Calculated properties

With r²SCAN on r²SCAN+rVV10 geometries, we obtain for a C atom (in C11H19O2; bonded to H and 2 C) of reacted 2,2,6,6-tetramethyl-3,5-heptanedione (enol) (split into C11H19O2 (on Cu) and H (on O)) on bare Cu2O(111) (coverage 0.81 per nm²) (remark: another termination may be more stable; the surface is metastable, as it has a lower form; includes a rearrangement of the slab; other products may be lower) an atoms-in-molecules (AIM) charge on C in the ground state of -0.01 e.
Calculations on interstitial fluorine just below the Si/Ti-terminated (210) surface of TiSi (axes b < c < a, 1.0 F atoms/nm², most stable site 2.15 to 4.3 Å deep) with rev-vdW-DF2 yield a greatest distance moved by a host atom of 0.22 Å and an energy penalty for host lattice deformation of 0.79 eV.
With ωB97X-D3(BJ), we obtain for the gas-phase ligand exchange IrH2F4 + SiH4 → IrH3F3 + SiH3F a length of the newly formed Si–F bond in the second product of 1.61 Å, a Mayer bond order between the newly bonded Si and F atoms in the second product of 1.06 and a Hirshfeld partial charge q(Si) in the second product of 0.43 e.
With r²SCAN ΔSCF on r²SCAN+rVV10 geometries, we obtain for an N atom (in a molecule with no bond to the surface; bonded to 2 C and Ta; N-C 1.45 to 1.46 Å, N-Ta 1.98 Å) of intact adsorbed Ta(NMe2)5 on β-Si3N4(0001) with 6.0 NH2 and 6.0 NH per nm² (coverage 0.67 per nm²) (remark: its lab check passed, but had no case like this) a N 1s BE (vs. E_vac of the adsorbate-free surface, one-point calibration to experiment) of 402.36 eV, a ΔBE(N 1s) vs. the substrate peak of 1.94 eV, an initial-state component of the N 1s binding energy shift with respect to the substrate line of 1.80 eV and a final-state relaxation term in BE(N 1s) − BE(substrate N 1s) of 0.14 eV.
With ωB97M-V/SMD//B3LYP-D4, we obtain for the aqueous cleavage of the Si-P bond of Si(OH)3-PH2 (a cluster model of phosphorus-doped silicon) by F⁻ (explicit solvation by 3 further H2O, 1 mol dm⁻³ etchant, by an associative mechanism) (remark: this method missed its lab check) a Gibbs free energy of the reactant complex relative to the separated reactants at 25 °C of 11.5 kJ/mol, a ΔG of TS1 for Si-F bond formation at 25 °C with respect to the separate reactants of 34.0 kJ/mol, a Gibbs free energy at 25 °C of adduct intermediate Int1 referenced to the infinitely separated reactants of 24.9 kJ/mol, a free energy of the second transition state (Si–P bond breaking) relative to the isolated reactants at 25 °C of 32.7 kJ/mol, a relative Gibbs energy ΔG of INT2 (bond cleaved, incoming group bound to the central atom, 25 °C, separated reactants as zero) of 7.9 kJ/mol and a relative Gibbs energy of the third transition state (hydrogen transfer, 25 °C, separated reactants = 0) of 14.2 kJ/mol.
Calculations on an O atom (bonded to 2 In and 1 Ga at 1.85 to 2.16 Å) in amorphous indium-gallium oxide (1:1 In:Ga) (defect-free quenched configuration #7) with r²SCAN (remark: such values missed their lab check; a learned potential made the glass) yield a C_Q(¹⁷O) of 5.70 MHz and an electric field gradient asymmetry parameter of 0.07.
Calculations on an As-site vacancy adjacent to Ga-site Sn in gallium arsenide (net spin moment: 0 μB for charge 0, 1 μB for charge -1) with r²SCAN (remark: the same atoms are lower as another defect; such values missed their lab check) yield a relaxation energy in charge state 0, from the equilibrium geometry of charge state -1 of 0.26 eV, a Huang–Rhys factor S for relaxation in charge state 0 from the geometry of charge state -1 of 24, a ħΩ (charge 0, 0/-1 configuration coordinate) of 10 meV, a relaxation energy in charge state -1, from the equilibrium geometry of charge state 0 of 0.45 eV, a Huang–Rhys factor S for relaxation in charge state -1 from the geometry of charge state 0 of 37 and a ħΩ (charge -1, 0/-1 configuration coordinate) of 12 meV.
With optB88-vdW//rev-vdW-DF2, we obtain for B-precovered Ru(0001) (23.9 B per nm²) with adsorbed RuCl2(CO)3 (surface cell area 1.59 nm²) (remark: the same calculation in rev-vdW-DF2 missed its lab check on clean surfaces; an adsorbed state may be short-lived; it may split as it lands; the search may have missed a lower arrangement of the layer; the clean surface's cell may differ in width) an adsorption energy difference from the bare surface (positive if weaker) of 1.94 eV.
Calculations on O-site N adjacent to Mg-site Ga in magnesium oxide (charge +1, spin 1/2, about C2v symmetry, nucleus: O with 6 Mg at 2.10 to 2.14 Å, 2.92 Å from the atom with the most spin, mean of 2 alike) with HSE yield a ¹⁷O A-tensor eigenvalue of smallest magnitude of -3.12 MHz, a principal component of A(¹⁷O) with the second-largest magnitude of -3.13 MHz, a principal component of A(¹⁷O) with the largest absolute value of -28.2 MHz and a core spin-polarisation contribution to A_iso(¹⁷O) of 6.84 MHz.
With optB86b-vdW on r²SCAN geometries, we obtain for Sn on Al's site in ScAl (Pm-3m) (remark: not checked against measurements) a dissolution energy of Sn with elemental bulk Sn and Al as reference states of 0.10 eV.
Calculations on an O atom (of a hydroxyl; neighbours Zn at 1.97 Å (which has 4 O), Zn at 2.07 Å (4 O), In at 2.34 Å (6 O); H at 0.993 Å; 0.99 Å from the defect) at interstitial H (charge +1; as a hydroxyl; nearest metals Zn at 2.3 Å, Zn at 2.4 Å, Zn at 2.5 Å, Zn at 2.6 Å and In at 2.8 Å) in amorphous indium gallium zinc oxide with an atomic ratio of In:Ga:Zn = 1:3:6 with r²SCAN with half a core hole (remark: such values missed their lab check; a learned potential made the glass; includes a lasting rearrangement of the glass) yield a shift in the O K-edge absorption threshold with respect to the same atom without the defect of 1.87 eV and a centre-of-gravity shift of the O K-edge absorption spectrum with respect to the same atom in the defect-free cell of 1.88 eV.
Calculations on rutile TiO2 with 1 In for Ti and 1 Ta for Ti in 16 formula units (lowest arrangement found, stress-free, space group Cm, the ideal rutile cell's axes a ≤ b) with GGA-PBEsol (remark: not checked against measurements; the rutile cell can't hold a distortion that may lower it; functionals disagree on how polar it is; undoped rutile TiO2 comes out much too soft; includes local shifts around the defects) yield an average polar displacement of Ti along a of 0.009 Å, an average polar shift of Ti in the b direction of 0.009 Å and a mean polar off-centring of titanium along the c axis of 0.056 Å.
With r²SCAN+rVV10, we obtain for a surface Ga atom (bonded to 4 O; 4.7 Å below the adsorbate-free surface's top heavy atom) beside the adsorbed product of the step O-H* + O-AlMeCl* → (O)2AlCl* + CH4 (earlier: AlMe2Cl monomer binds at O-H and loses Me as CH4) on amorphous InGaZnO4 with 6.9 OH groups/nm² (adsorbed at an areal density of 0.86/nm²) (remark: one small patch, and a learned potential made the glass; the surface is metastable, as it has a lower form; the product may have lower forms) a minimum Ga–O bond length of 1.84 Å and a maximum bond distance r_max(Ga–O) of 1.87 Å.
With r²SCAN+rVV10, we obtain for the etch step *ZnF + *O + HF(g) + H2O(g) → *ZnF-F + *O-H + H2O(g), where F is shared with Zn and Zn (HF splitting its H-F bond over ZnF and O, with H2O as the proton's relay) on fluorinated wurtzite ZnO(0001), with 5.6 bridging F per nm² (at a site with one O that starts bonded to Zn at 1.94, Zn at 2.01, Zn at 2.04 and Zn at 2.05 Å, 1.08 nm² cell) (remark: the polar slab has an unscreened field; the saddle covers only a later part of the step) a zero-point contribution to the activation barrier measured from the adsorbed reactant of -0.10 eV and a zero-point correction to the barrier measured from the separated reactants of 0.09 eV.
Calculations on H3PO4-mediated water attack that cleaves the Si–O bond of Si(CH3)3-OH (a molecular model of a low-κ organosilicate) in aqueous solution (explicit solvation by 3 further H2O, 1 mol dm⁻³ etchant, direct mechanism involving no adduct, as an alternative to the lowest route found) with ωB97M-V/SMD//B3LYP-D4 (remark: this method missed its lab check) yield a ΔG‡(25 °C, largest rise from reactants or any earlier minimum) of 80.2 kJ/mol.
With rev-vdW-DF2, we obtain for an ordered monolayer of the phosphonic acid C8H19O3P (R-PO(OH)2 → RPO3H* + ½ H2, R = octyl) on (0001) face of bare titanium (3.37 × 10¹⁴ molecules/cm², 1 per cell) (remark: not checked against measurements; r2SCAN+rVV10's magnetism here may be an artefact; a packing that reacted further is lower, so the layer may not last; without spin, though the layer may be magnetic) a monolayer formation energy per molecule from the uncoated substrate and the vapor (negative values favorable) of -4.46 eV and an energy change per unit area on reaction of the gas with the uncoated surface (negative if energy is released) of -15.0 eV/nm².
Calculations on a freestanding HfO2 membrane with (011) faces and 8 cation layers, derived from the polar oIII polymorph (Pca2_1) (polarization along c, 1 F⁻ adsorbed on the positive surface and 1 O replaced by F on the negative surface per 37 Å² cell) with r²SCAN on r²SCAN+rVV10 geometries (remark: not checked against measurements; the bare film is only metastable) yield a reaction energy per pair of surface charges added to the bare film, consuming HF and releasing H2O (negative = favorable) of -4.040 eV.
Calculations on niobium (Im-3m, #229) (sheared along [11-1] on (112), cell otherwise free to relax) with r²SCAN (remark: the structure may change to another form before the highest stress; past the first instability in r2SCAN) yield a shortest Nb–Nb bond length at peak stress among bonds present in the unstrained crystal of 2.74 Å and a longest Nb–Nb bond length at peak stress (bonds as defined in the unstrained crystal) of 3.66 Å.
With LAK on r²SCAN geometries, we obtain for an In atom (neighbours O at 2.15, 2.15, 2.18, 2.25 and 2.39 Å; H at 1.84 Å; nearest metal Zn at 3.22 Å; 1.84 Å from the defect) at interstitial H (charge -1; as H on metal; nearest metals In at 1.8 Å, Ga at 1.9 Å, Ga at 2.7 Å, Ga at 3.2 Å and In at 3.2 Å) in amorphous indium gallium zinc oxide with an atomic ratio of In:Ga:Zn = 2:1:1 (remark: such values missed their lab check, which had only other elements; a learned potential made the glass; the structure isn't a minimum in HSE06; usually not the lowest form at this charge; includes a lasting rearrangement of the glass) a ¹¹⁵In C_Q of -124 MHz and an electric field gradient asymmetry parameter of 0.49.
Calculations on solid Li2Pb2(OtBu)6 (P21/c phase, molecular solid, 2 formula units in each primitive cell) with rev-vdW-DF2 yield a density of 1.751 g cm⁻³ and a unit cell dimension along the unique axis of 18.292 Å.
Calculations on a w-ZnO(0001) capacitor (Ag(111) electrodes, shorted, V = 0) (tFE = 8 cation layers, Ag (FCC) strained to match the FE, single domain, abrupt metal/FE interfaces) with r²SCAN+rVV10 (remark: not checked against measurements) yield an out-of-plane strain εzz in the middle of the film (vs. bulk at the same in-plane lattice constants) of -0.1 % and a bulk value of the average out-of-plane cation–anion polar shift of 0.63 Å.
With GGA-PBEsol, we obtain for the band of the Al-O stretch of O bonded to two Al and C (mixed with the rock of CH3 bonded to C; skeletal bend at Al bonded to C and three O; one mode per cell) at the reacting site after the step O-SiMe3* + [AlMe2(OiPr)]2 → O-Al2Me3(OiPr)2* + SiMe4 (earlier: SiMe3(NMe2) binds at O-H and loses NMe2 as HNMe2) on α-cristobalite SiO2(101) slab bearing 4.9 single silanols (≡Si-OH) per square nanometer of surface (cell area 1.6 nm²) (remark: such values missed their lab check in r2SCAN+rVV10; the product may have lower forms) a band position (harmonic approximation) of 472 cm^-1.
Calculations on Si-site Mg adjacent to Si-site Mg in 4H-silicon carbide (P6_3mc, #186) (4H polytype, charge 0, spin 2, on the hexagonal site of Si and the quasi-cubic site of Si, about C1 symmetry, nucleus: Si with 4 C at 1.82 to 1.89 Å, 1.82 Å from the atom with the most spin) with HSE (remark: a state with opposed spins is lower; the ground state is unsure) yield a spin density integrated over the atom's Voronoi cell of 0.012 electrons, a spin-up minus spin-down s occupation in the atom's PAW sphere of -0.004 electrons, a local p-channel spin population (PAW-sphere projection) of -0.005 electrons and a d-orbital spin population in the atom's PAW sphere of 0.015 electrons.
Calculations on the encounter complex of SiH2I2 and SiHCl preceding the gas-phase insertion that yields SiH2ISiHClI (2S+1 = 1) with PW6B95-D3(BJ)//ωB97X-D3(BJ) (remark: not checked against measurements) yield a ΔH_298 with respect to the isolated reactants of -42.2 kJ/mol.
Calculations on a surface Al atom (bonded to 3 N, and to N of the adsorbate; 1.8 Å below the adsorbate-free surface's top heavy atom) beside intact adsorbed NH3 on partially F-terminated AlN(0001) (three F to every four top Al atoms) (adsorbed at an areal density of 1.00/nm²) with r²SCAN ΔSCF on r²SCAN+rVV10 geometries (remark: its lab check passed, but had no case like this; the slab has an unscreened polarization field; a bond of the surface opens) yield a final-state relaxation term in BE(Al 2p3/2) − BE(substrate Al 2p3/2) of 0.26 eV.
Calculations on the reaction Mo2N(s) + MoCl4(g) → 2 MoCl2(s) + MoN(s) with rev-vdW-DF2 (remark: this method missed its lab check, putting depositions too far uphill) yield a reaction energy (electronic) of -2.56 eV, a Gibbs reaction energy at 200 °C, all gases at 1 bar each of -1.28 eV, a Gibbs reaction energy at 300 °C, all gases at 1 bar each of -1.04 eV and a Gibbs reaction energy at 400 °C, all gases at 1 bar each of -0.79 eV.
Calculations on tetragonal (P42/nmc) HfO2 with Y on 12.5% of the cation sites and W on 6.25% of the cation sites (stress-free, one quasi-random Hf26Y4W2O64 cell) with GGA-PBEsol (remark: not checked against measurements; the tetragonal cell is distorted, and is tetragonal only on average) yield a shortest cell edge in the pseudocubic setting of 5.076 Å, an intermediate pseudocubic lattice parameter of 5.108 Å and a maximum pseudocubic lattice parameter of 5.185 Å.
With r²SCAN ΔSCF on HSE06 geometries, we obtain for an O atom (bonded to 2 Si at 1.60 to 1.64 Å with an angle of 150°; 3.0 Å from the defect's centre; 4.2 Å into the amorphous SiO2 from the interface) at interstitial H (charge -1; 4.5 Å into the amorphous SiO2 from the interface) in a stack of SiO2/Si0.75Ge0.25(001) stack with the Si0.75Ge0.25 coherently strained to silicon (remark: atoms' shifts narrowly missed their lab check; one small model of the interface; the alloy is an ordered stand-in) an O 1s core-level shift with respect to the mean binding energy in the interior of a-SiO2 without the defect of -1.08 eV.
Calculations on monoclinic (P21/c) Hf0.5Zr0.5O2 with Ge on 3.12% of the cation sites and Ce on 3.12% of the cation sites (stress-free, one quasi-random Hf15Zr15GeCeO64 cell) with r²SCAN (remark: not checked against measurements) yield a total energy relative to the ferroelectric orthorhombic phase (Pca21) of -45.0 meV per formula unit.
Calculations on thermal ALD of IrSi on Si-terminated IrSi(011) (axes b < a < c) from IrCp(CO)2, then SiH3CH3 (doses: 10 Pa for 2 s then 100 Pa for 10 s, with 5 s purges) with a mean-field microkinetic model on r²SCAN+rVV10//rev-vdW-DF2 (worse than guessing on published processes) (remark: this model missed its lab check; growth from the precursor alone may be false; the precursor already loosens a ligand as it lands; the model has no sink for the precursor's carbon, so any that stays limits growth; no growth of IrSi; that may be false, as this functional puts deposition too far uphill) yield a net growth per cycle of iridium at a deposition temperature of 100 °C of 0.00 atoms/nm² and a net growth per cycle of silicon at a deposition temperature of 100 °C of 0.00 atoms/nm².
Calculations on one impact of a neutral 25 eV Ne atom on fluorine-terminated silicon (100) in the 2×1 reconstruction (one F at each end of every dimer) (normal incidence, b = 1.31 Å and 0.63 Å to Si atoms at 2.5 Å and 3.9 Å below the top respectively, Ts = 0 K, depth counted from the highest atom of the host, positive below) with r²SCAN molecular dynamics (remark: one trajectory, not a mean) yield a nearest-neighbor distance dNN of the projectile at 0.8 fs of 2.84 Å, a nearest-neighbor distance dNN of the projectile at 5 fs of 2.44 Å, a nearest-neighbor distance dNN of the projectile at 9.3 fs of 2.18 Å, a nearest-neighbor distance dNN of the projectile at 13.5 fs of 2.10 Å, a nearest-neighbor distance dNN of the projectile at 17.7 fs of 2.24 Å and a nearest-neighbor distance dNN of the projectile at 22 fs of 2.56 Å.
With r²SCAN-D4/SMD//B3LYP-D4, we obtain for H2SO4-mediated Si–O bond scission in the SiO2 model cluster Si(OSiH3)2F-OSiH3 in water (1 M pre-complexed etchant, +3 explicit H2O, associative route) (remark: this method missed its lab check) a decadic logarithm of the Eyring–Polanyi rate per bond in s⁻¹ at 25 °C with the pre-formed etchant complex at 1 mol dm⁻³ of -0.5.